Computed values

| Formula | Symmetry | Case | Theory | Result |
|---|---|---|---|---|
| (001)-oriented Ba2Ag4In3Sn surface | P-4m2, no. 115 | terminated by half a layer of Ba, with In beneath | r²SCAN | work function Φ 2.00 eV |
| perovskite bismuth indate | Pna21, no. 33 | O self-interstitial (O(i)) | r2SCAN with HSE06 band edges | transition level (−2/0) above Ev 1.43 eV; transition level (−2/0) below Ec 2.74 eV |